* monoclinic ZrO2, diffusion of the Cl_O-V_O complex, path: the lowest for long-range travel within one plane, charge +3: DFT-r2SCAN (remark: a rival form or path lies close; not checked against measurements) minimum eigenvalue of ΔPij = Pij(saddle) − ⟨Pij(ground state)⟩, averaged over orientations, P being the elastic dipole tensor (positive for expansion) -16.1 eV, middle eigenvalue of ΔP = P_saddle − ⟨P_ground state⟩, with ⟨ ⟩ the average over orientations (positive for lattice expansion) -5.7 eV, max. principal value of the migration dipole tensor, transition state minus orientational average of the ground state (> 0 for expansion) 10.7 eV